DFT (r2SCAN) run on Hg₃S₂Se (C2/c, #15), using the Pb₃S₂Se cell parameters (remark: without LO-TO splitting) finished: maximum zone-center phonon frequency (no LO-TO splitting) = 320 cm^-1
DFT (r2SCAN) run on Ba₂NH (P3̄m1, #164) (remark: without LO-TO splitting) finished: maximum zone-center phonon frequency (no LO-TO splitting) = 694 cm^-1
HSEsol run on BTaO₄ (F4̄3m, #216) (remark: without LO-TO splitting) finished: maximum zone-center phonon frequency (no LO-TO splitting) = 1192 cm^-1
DFT-PBEsol run on PbSi₄C (Imm2, #44), -2.4% uniaxial strain parallel to [010] (remark: without LO-TO splitting) finished: maximum zone-center phonon frequency (no LO-TO splitting) = 640 cm^-1